Computed values

Formula & Space group & System & Functional & Remark & Result & measured \\
\hline
rhombohedral Gd$_{4}$V$_{3}$O$_{4}$Se$_{5}$ & #166 & neutral v$_{\mathrm{V}}$ & r2SCAN & - & total magnetic moment difference (cell with one vacancy minus perfect cell) 2.07 μB & - \\
rhombohedral copper(I) hexafluoroarsenate(2$\bar{1}$$\bar{1}$3) surface & #148 & slab: large & RPBE & relaxed again to an a axis 10% longer than its try's & RPBE-calculated adsorption energy E$_{ads}$ for OOH 4.12 eV & - \\
TlAl3(BO3)4 & R32 & - & r²SCAN+rVV10 & or more & minimum interband spacing to the next-higher band over near-edge electron states 5.00 eV; CB to CB+1 separation ΔE at the CBM k-point 5.00 eV; largest principal effective mass of holes 50 m_0 & - \\
tetragonal SrZn$_{4}$(103) surface & #139 & - & r2SCAN & - & surface energy per unit area 0.8 J m⁻² & - \\
CsAl7Sb4As2Te2 & I-4m2 & (001) surface & r²SCAN+rVV10 & - & semilocal ionisation potential IP = E$_{vac}$ − E$_{V}$ 1.51 eV; χ (semilocal DFT) 0.26 eV & - \\
trigonal Ba$_{10}$(O$_{2}$)(PO$_{4}$)$_{6}$ & #147 & - & r2SCAN & - & theoretical electronic band gap 2.9 eV & - \\
rhombohedral Cs$_{2}$La$_{2}$GeS$_{2}$ & #166 & - & optB86b-vdW & - & mean atomic volume 38 Å³ per atom & - \\
triclinic W$_{7}$S$_{30}$(001) surface & #1 & against: water & HSE06, as a correction to r²SCAN+rVV10 & - & HSE06 ionization potential 6.01 eV; E$_{vac}$ − E$_{C}$ (HSE06) 3.46 eV & - \\
orthorhombic copper metasilicate & #51 & - & r²SCAN+U+rVV10 & - & maximum local magnetic moment 0.75 μB; magnetic polarization J 0.00 T; FM stabilisation energy against the most favourable competing order -3 meV per magnetic atom & - \\
C40 tantalum disilicide & - & - & r2SCAN & - & total magnetic moment per atom 0.0 μB per atom & - \\
cubic Cs$_{6}$Ga$_{12}$Ge$_{13}$Si$_{4}$Sb$_{5}$ & #216 & - & r²SCAN+rVV10 & - & formation energy from the elements -0.2 eV/atom & - \\
trigonal lead(IV) oxide & #164 & - & r2SCAN & - & mass per unit volume 8.72 g cm⁻³; E$_{coh}$ 3.65 eV/atom & PbO2 (P42/mnm): cohesive energy = 3.34 eV per atom (heats of formation); PbO2 (phase not stated): density = 9375 kg/m³, or 9.375 g/cm³ (tetragonal) \\
La2Ta2O7I2 & P42/m & - & r2SCAN & - & mass per unit volume 7.27 g cm⁻³; energy relative to competing phases 92 meV per atom; E$_{coh}$ 6.56 eV/atom & - \\
monoclinic NiIrGe$_{2}$ & #12 & - & r2SCAN & - & bulk modulus B$_{0}$ 174 GPa & - \\
LiNbO3-type ZnTiO3 & R3c & - & derived from the study of a defect (r²SCAN, against HSE06's band edges), and from the study of self-trapping (r²SCAN, with the carrier's self-interaction removed) & - & energy cost of replacing a hole with a proton -1.54 eV & - \\
CsSr2LaMg8Al8N16 & I4/m & - & r2SCAN & - & bulk modulus B$_{0}$ 138 GPa & - \\
tetragonal ordered TlGa$_{0.5}$Al$_{0.5}$Te$_{2}$ & #121 & - & r²SCAN+rVV10 & - & mass per unit volume 6.82 g cm⁻³; energy relative to competing phases 1 meV per atom; E$_{coh}$ 3.16 eV/atom & - \\
tetragonal SrLaCuO$_{4}$ & #107 & - & r2SCAN & - & maximum local magnetic moment 0.77 μB; magnetic polarization J 0.00 T; FM stabilisation energy against the most favourable competing order -153 meV per magnetic atom & - \\
Hf10Ga7 & P-31m & (10-11) surface & r2SCAN & - & surface energy per unit area 1.7 J m⁻² & - \\
trigonal Zr$_{6}$TaIn$_{3}$C$_{6}$Bi$_{2}$ & #164 & - & r²SCAN+rVV10 & - & total magnetic moment per atom 0.0 μB per atom & - \\
orthorhombic HfNbB$_{2}$ & #63 & - & r2SCAN & - & bulk modulus B$_{0}$ 212 GPa & - \\
tetragonal Ca$_{8}$NbMo$_{7}$O$_{32}$ & #81 & - & r²SCAN+U & - & mass per unit volume 4.27 g cm⁻³; energy relative to competing phases 30 meV per atom; DOS at the Fermi level 0.21 per eV per atom & - \\
TiO2 & Cm & (201) surface & r2SCAN & - & surface energy per unit area 0.4 J m⁻² & TiO2 (rutile, P42/mnm): mean surface energy = 2.2 J/m² (surface enthalpy) \\
SnTe3 & P4/mmm & (114) surface & r²SCAN+rVV10 & - & surface energy per unit area 0.3 J m⁻² & - \\
trigonal Co$_{3}$BeAl$_{2}$(10$\bar{1}$2) surface & #164 & spin-unpolarized & r2SCAN & - & WF 4.8 eV & - \\
triclinic Cr$_{2}$SnF$_{8}$ & #2 & - & r2SCAN & - & theoretical electronic band gap 2.5 eV & - \\
monoclinic W$_{3}$SeS$_{5}$ & #12 & - & the study of doping limits (r²SCAN+rVV10, against HSE06's band edges) & - & n-type pinning energy below the CBM -1.09 eV & - \\
monoclinic Ba$_{4}$Tb$_{8}$Rh$_{14}$Ir$_{9}$(001) surface & #10 & - & r2SCAN & - & WF 2.3 eV & - \\
hexagonal tungsten disulphide & #190 & - & r²SCAN+D4 & - & sliding energy barrier 0.12 meV/Å²; barrier height for layer gliding (at the higher-barrier gap where there are two) 0.12 meV/Å² & - \\
monoclinic FeCo$_{2}$Ge$_{2}$As$_{4}$(010) surface & #14 & spin-unpolarized & r2SCAN & - & surface energy per unit area 1.3 J m⁻² & - \\
rhombohedral Ca$_{3}$Ti$_{5}$O$_{12}$ & #167 & - & r²SCAN+U & - & mean atomic volume 12 Å³ per atom & - \\
trigonal RhCu$_{2}$Be$_{3}$ & #164 & - & r2SCAN & - & mean atomic volume 10 Å³ per atom & - \\